DFT results

With r²SCAN+rVV10 with PBEsol's Born charges and ε∞, we obtain for anatase-phase TiO2 in which 2 Ga and 1 W replace Ti atoms in a cell of 8 formula units (T = 0 K, single domain, strain fixed at the zero-stress geometry, most favorable configuration found, SG Cm, ideal anatase cell axes, a ≤ b) (remark: this method missed its lab check) a b-axis relative permittivity between −1 and +1 MV/cm of 41.2, a ΔPb at 1 MV/cm (stiffer polarity) of 3.51 μC cm⁻², an energy-storage density W at E = 1 MV/cm (E ∥ b, stiffer polarity) of 1.73 J/cm³, an induced polarization ΔP at E = 1 MV/cm in the more polarizable sense of b of 3.62 μC cm⁻² and a stored energy density U under an electric field of 1 MV/cm in the more polarizable sense along b of 1.79 J/cm³.
Calculations on perovskite BaTiO3 with 1 Ti substituting for Ba and 1 Ba vacancy per 8 formula units (most favorable arrangement found, cell and ions relaxed, space group Pm, pseudo-cubic axes with a ≤ b ≤ c, monodomain fixed-strain response at 0 K) with LDA (remark: the same calculation in r2SCAN+rVV10 missed its lab check; the cell is polar, so this may be a frozen ferroelectric's response) yield an effective dielectric constant along the a axis over a ±1 MV/cm field range of 58.0, an electric-field-induced polarisation in the a direction at 1 MV/cm of 5.05 μC cm⁻² and a stored energy density at 1 MV/cm along a of 2.33 J/cm³.
With r²SCAN+rVV10 with PBEsol's Born charges and ε∞, we obtain for a rutile (001) TiO2/GeO2 SL (layers alternately 7 and 1 cation planes thick, stress-free, space group C2/m, a ≤ b in the ideal rutile setting, mechanically clamped single-domain response at 0 K) (remark: this method missed its lab check; undoped rutile TiO2 comes out much too soft) a relative permittivity perpendicular to the layers, evaluated between ±1 MV/cm of 148, an out-of-plane ΔP at E = 1 MV/cm of 13.06 μC cm⁻² and an energy storage density (ESD) for a cross-plane field of 1 MV/cm of 6.20 J/cm³.
With PBEsol, we obtain for Zr-substituted anatase TiO2 (1 Zr on Ti sites per 8 formula units) ((001) film at -2% biaxial strain, space group P2, the ideal anatase cell's axes a ≤ b, single domain at 0 K and fixed strain) (remark: the same calculation in r2SCAN+rVV10 missed its lab check; its symmetry isn't settled) an effective out-of-plane k value over ±1 MV/cm of 27.3, an induced out-of-plane polarisation at a field of 1 MV/cm of 2.33 μC cm⁻² and a stored energy density at an out-of-plane field of 1 MV/cm of 1.16 J/cm³.